Calculated properties

[r²SCAN] Y2CS (R-3m): density = 4.83 g/cm³, energy above competing phases = -44 meV/atom, cohesive energy = 6.24 eV/atom
[r2SCAN+rVV10] Sn(SO4)2 (C2/c): magnetic moment = 0.00 μB/atom
[r²SCAN] ZnInGaTe4 (I-4): bulk modulus = 32 GPa
[r²SCAN] Fe7Ni3 (103) surface (P4/mmm): surface energy = 2.54 J/m2
[r²SCAN] Li2CuSn (Fm-3m): density = 5.34 g/cm³, energy above competing phases = 175 meV/atom, cohesive energy = 2.74 eV/atom, states at Fermi level = 0.28 per eV per atom
[r²SCAN] 3R β-CuSCN (R3m): electronic permittivity by r2SCAN = 4.68
[r²SCAN] defect chalcopyrite mercury gallium sulfide: magnetic moment = 0.00 μB/atom
[r²SCAN] In3AsP2 (Imm2): density = 5.00 g/cm³, energy above competing phases = 3 meV/atom, cohesive energy = 3.18 eV/atom